Computed values

Q: What does r2SCAN meta-GGA give for the Y2CrO6 (20-1) surface (No. 15) (terminated by 2 O, with O beneath)?
A: The calculated energy gap at the surface is 1.72 eV.

Task: estimate the r2SCAN meta-GGA result for the La2Ti2SiO9 (100) surface (No. 12) (O-terminated, with La beneath).
Answer: calculated energy gap at the surface 2.87 eV

Task: estimate the r²SCAN+rVV10 result for the (100) surface of Th(C2O4)2·2H2O (C2/c) (ending in H over H, half a plane of O and O).
Answer: calculated energy gap at the surface 3.83 eV

Task: estimate the r²SCAN+U result for the columbite-type nickel(II) metavanadate (100) surface (O-terminated, with V beneath).
Answer: calculated energy gap at the surface 2.14 eV

Q: What does r²SCAN+rVV10 give for the (101) surface of orthorhombic GeS (Pnma) (ending in half a plane of Ge over Ge and S)?
A: The calculated energy gap at the surface is 1.29 eV.

Task: estimate the r2SCAN meta-GGA result for the (111) surface of PbZrF6 (Cmme) (ending in half a plane of F over F, half a plane of F and Pb).
Answer: calculated energy gap at the surface 5.62 eV

Q: What does r²SCAN+U give for the (001) surface of Ni4Nb2O9 (Pbcn) (ending in half a plane of Ni over O, O, O, Nb, Ni, 3 O, Ni, Nb, O, O, O and 2 Ni)?
A: The calculated energy gap at the surface is 1.52 eV.

Task: estimate the r2SCAN meta-GGA result for the chalcopyrite In0.5Ga0.5P (101) surface (No. 122) (terminated by a half layer of P, with In beneath).
Answer: calculated energy gap at the surface 1.60 eV